Simulation summary

[transition-state theory on ωB97M-V//r2SCAN+rVV10] dried amorphous SiO2, with strained, exposed Si and 1.4 free OH per nm², reaction O-H* + Ru(tmm)(CO)3 → O-Ru(CO)3(tmm·H)* (Ru(tmm)(CO)3 = tricarbonyl(trimethylenemethane)ruthenium), 1.45 nm² cell, gas at 10 Pa (remark: r2SCAN+rVV10 missed its lab check on sticking probabilities; a lower path may exist; one patch of a glass that a learned potential made; the saddle covers only part of the step; the saddle may be that of another motion; the slab has a lower form): Arrhenius activation energy of the reaction from the adsorbed state at 250 °C = 1.08 eV, log10[k(250 °C)/s⁻¹] for the adsorbed precursor state reacting = 2.3, base-10 logarithm of the reverse rate coefficient in s⁻¹ at 250 °C = 0.8, log10(r_fwd / s⁻¹) per site at 250 °C, reverse reaction neglected = -5.1